Within PET-MAD-S 1.6 (machine-learned potential), CdHgZn<sub>2</sub>S<sub>4</sub> [I-42m] (under uniaxial strain of +2% in the [001] direction) is found to have a V/N of 22.5 Å³/atom.
ordered Sn<sub>0.75</sub>Ge<sub>0.25</sub> [I-42d] was studied in DFT (PBEsol), where its V/N equals 24.8 Å³/atom.
Within DFT (r2SCAN), Ni<sub>2</sub>CuZn [Fm-3m] is found to have a V/N of 11.2 Å³/atom.
GeZrF<sub>6</sub> [Cmme] was studied in DFT (r2SCAN), where its V/N equals 13.5 Å³/atom.